Computed values

Compound & Case & Method & Remark & 0–0 transition energy for electron capture starting from charge state -1 [eV] & Franck-Condon shift d$_{FC}$ for capture of an electron by a center of charge -1 [eV] & Average phonon energy for electron capture in charge state -1 [meV] & Huang–Rhys factor (lower bound) for electron capture in the -1 charge state & Classical electron capture barrier ΔE$_{b}$ (initial charge -1) [eV] & PL peak position for radiative electron capture by the -1 charge state [eV] \\
\hline
anhydrite (CaSO$_{4}$) & missing Ca atom ($\mathrm{V_{Ca}}$) & r2SCAN with HSE06 band edges & further charges may be stable & 5.48 & 1.40 & 80 & 17.5 & 2.97 & 4.08 \\